{"formula": "reaction SiH3Cl* → SiH2Cl* + H* on Si-terminated MnP-type RhSi(011) (axes b < a < c) precovered with 4.4 PF3 per nm²", "case": "1.58 nm² cell", "xc": "harmonic transition-state theory on RPBE//rev-vdW-DF2", "log10 of the backward rate constant in s⁻¹ (300 °C, per site at unit coverages)": 10.8}
{"formula": "Al(CH2CHCH2)I2* → AlI2* + CH2CHCH2* on Al-terminated NiAl(100)", "xc": "harmonic transition-state theory on optB88-vdW//rev-vdW-DF2", "remark": "the same calculation in rev-vdW-DF2 missed its lab check on barriers; an adsorbate has partly split", "log10 of the backward rate constant in s⁻¹ (300 °C, per site at unit coverages)": 5.4}
{"formula": "reaction CuH* + H* → Cu* + H2* on Al/Cu-terminated η2-CuAl(001) (axes b < c < a)", "xc": "harmonic transition-state theory on rev-vdW-DF2", "remark": "this method missed its lab check on barriers; the saddle is only one stage's, and another may be higher; DFT didn't follow the whole path", "log10 of the backward rate constant in s⁻¹ (300 °C, per site at unit coverages)": 10.8}
{"formula": "the reaction SiH2I2* → SiHI2* + H* on Ni-terminated δ-Ni2Si(100) (axes b < a < c) precovered with 2.9 CH2CHCH2 per nm²", "case": "1.05 nm² cell", "xc": "harmonic transition-state theory on RPBE//rev-vdW-DF2", "remark": "the layer rearranges into a higher form than its reference, and a lower one may exist", "log10 of the backward rate constant in s⁻¹ (300 °C, per site at unit coverages)": 13.1, "log10 of the reaction probability per collision from the gas (300 °C, if the layer doesn't block it)": -5.9}
{"formula": "HCOOH* → CHOH* + O* on Ru(0001) at a DMPD precoverage of 1.3 nm⁻²", "case": "1.59 nm² cell, dmpd: 2,4-dimethylpentadienyl", "xc": "harmonic transition-state theory on RPBE//rev-vdW-DF2", "remark": "an adsorbed state may be short-lived", "log10 of the backward rate constant in s⁻¹ (300 °C, per site at unit coverages)": 5.4}
{"formula": "the reaction Si3H8* → SiH3SiHSiH3* + H* on Si-terminated tetragonal WSi2(112) precovered with 4.8 CH3 per nm²", "case": "1.24 nm² cell", "xc": "harmonic transition-state theory on RPBE//rev-vdW-DF2", "remark": "the layer rearranges into a higher form than its reference, and a lower one may exist; the barrier may be too high, as the path starts above the reactants' lowest state; the surface itself rearranges", "log10 of the backward rate constant in s⁻¹ (300 °C, per site at unit coverages)": 2.7}
{"formula": "the reaction cyclo[CH2CH2CH2CH2CH2CH2CHCH]* → cyclo[CH2CH2CH2CHCH2CH2CHCH]* + H* on Al/Cu-terminated θ-CuAl2(101)", "xc": "harmonic transition-state theory on RPBE//rev-vdW-DF2", "log10 of the backward rate constant in s⁻¹ (300 °C, per site at unit coverages)": 0.9, "log10 of the reaction probability per collision from the gas (300 °C)": -20.9}
{"formula": "the reaction HCOOH* → HCOO* + H* on Mo(110) precovered with 10.7 CO per nm²", "case": "1.12 nm² cell", "xc": "harmonic transition-state theory on RPBE//rev-vdW-DF2", "log10 of the backward rate constant in s⁻¹ (300 °C, per site at unit coverages)": 0.6}
{"formula": "formation of SiH2Br* and H* from adsorbed SiH3Br on (010)-oriented ScSi with Sc/Si surface termination (Miller indices for c < a < b)", "xc": "harmonic transition-state theory on optB88-vdW//rev-vdW-DF2", "remark": "the same calculation in rev-vdW-DF2 missed its lab check on barriers; a bond is so stretched that an adsorbate may be little more than its pieces; it probably has a faster way to split; no saddle was found on the path", "log10 of the backward rate constant in s⁻¹ (300 °C, per site at unit coverages)": 6.7}
{"formula": "splitting of surface-bound Si3H8 into surface-bound SiH3SiHSiH3 and one hydrogen adatom on the Si termination of C54-TiSi2(111) precovered with N(CH3)2 at an areal density of 3.7 nm⁻²", "case": "1.36 nm² cell", "xc": "harmonic transition-state theory on r2SCAN+rVV10//rev-vdW-DF2", "remark": "the same calculation in rev-vdW-DF2 missed its lab check on clean surfaces' barriers; the surface itself rearranges; the layer rearranges into a higher form than its reference, and a lower one may exist", "log10 of the backward rate constant in s⁻¹ (300 °C, per site at unit coverages)": 8.0}
{"formula": "reaction Ir(MeCp)(chd)* → Ir(cyclo[C(CH2)CHCHCHCH])(chd)* + H* on Ir(111)", "case": "chd: 1,3-cyclohexadiene", "xc": "harmonic transition-state theory on rev-vdW-DF2", "remark": "this method missed its lab check on barriers; an adsorbate's ring lies on the surface, and has nearly left its metal", "log10 of the backward rate constant in s⁻¹ (300 °C, per site at unit coverages)": -15.4}
{"formula": "reaction SiH2Cl2* → SiHCl2* + H* on Ru/Si-terminated CsCl-type RuSi(110) with 6.2 CO per nm² preadsorbed", "case": "0.97 nm² cell", "xc": "harmonic transition-state theory on RPBE//rev-vdW-DF2", "log10 of the backward rate constant in s⁻¹ (300 °C, per site at unit coverages)": 4.5, "log10 of the reaction probability per collision from the gas (300 °C, if the layer doesn't block it)": -12.7}
{"formula": "elementary step Si3H8* → SiH3SiH2SiH2* + H* on the Si-precovered (15.8 per nm²) Si-terminated PtSi(011) surface, axes b < a < c", "case": "1.58 nm² cell", "xc": "harmonic transition-state theory on optB88-vdW//rev-vdW-DF2", "remark": "the same calculation in rev-vdW-DF2 missed its lab check on clean surfaces' barriers; the surface itself rearranges; the layer rearranges into a lower form than its reference; an adsorbed state may be short-lived; the search may have missed a lower arrangement of the layer", "log10 of the backward rate constant in s⁻¹ (300 °C, per site at unit coverages)": -8.2}
{"formula": "dissociation of adsorbed Si3H8 into adsorbed SiH3SiH2 and SiH3 on Si-terminated NbSi2(10-12) with 6.5 preadsorbed Br atoms per nm²", "case": "1.53 nm² cell", "xc": "harmonic transition-state theory on RPBE//rev-vdW-DF2", "remark": "the surface itself rearranges; the layer rearranges into a higher form than its reference, and a lower one may exist; an adsorbed state may be short-lived; only an estimate, as no saddle converged", "log10 of the backward rate constant in s⁻¹ (300 °C, per site at unit coverages)": -12.8}
{"formula": "transfer of an acetylacetonate ligand from Rh(acac)(CO)2* to the Rh(111) surface, leaving Rh(CO)2*", "case": "acac: acetylacetonate", "xc": "harmonic transition-state theory on r2SCAN+rVV10//rev-vdW-DF2", "remark": "the same calculation in rev-vdW-DF2 missed its lab check on barriers; a ligand is bound by another atom than usual; the barrier may be too low, as DFT didn't follow the whole path; DFT didn't follow the whole path; the slab's lower magnetic state isn't used", "log10 of the backward rate constant in s⁻¹ (300 °C, per site at unit coverages)": 6.7}
{"formula": "SiHCl3* dissociation to SiHCl2* and Cl* on the Co/Si-terminated CoSi(100) surface at a preadsorbed Co coverage of 20.5 nm⁻²", "case": "1.17 nm² cell", "xc": "harmonic transition-state theory on r2SCAN+rVV10//rev-vdW-DF2", "remark": "the same calculation in rev-vdW-DF2 missed its lab check on clean surfaces' barriers; the energy of spin polarization is rev-vdW-DF2's; an adsorbed state may be short-lived; the slab's lower magnetic state isn't used; further bonds break past the saddle", "log10 of the backward rate constant in s⁻¹ (300 °C, per site at unit coverages)": -13.6}